Calculated properties

1. monoclinic HfO2, Zr-for-Hf substitution complexed with a Ca-for-Hf substitution, charge -1, spin 1/2, about C1 symmetry, nucleus: Hf with 7 O at 1.97 to 2.27 Å, 2.12 Å from the atom with the most spin: PBEsol on HSE06 geometries (remark: this charge is never the stable one) N↑ − N↓ in the atom's Voronoi cell -0.008 electrons